With PET-OMat-S (machine-learned potential), we obtain for the tantalum niobium telluride TaNbTe8 (space group P422) a cell volume per atom of 30.0 A^3/atom.
Calculations on rutile NiF2 (+1% isotropic strain within the (001) plane) with DFT-PBEsol (remark: doubtful) yield a minimum optical phonon frequency ω_min at the Γ point (imaginary modes negative) of 102.5 cm-1.
Experiment gives unstrained TiSi (Pnma) a band gap of 0 eV (metallic, no gap). With LDA (VWN), we obtain for TiSi (space group Cmmm) (-1.6% uniaxial strain along [001]) a calculated band gap Eg of 0.00 eV.
With revPBE+D3, we obtain for the mercury gallium telluride HgGaTe2 (space group R-3m) a mean carrier speed at the Fermi energy of 10.88 10⁵ m/s.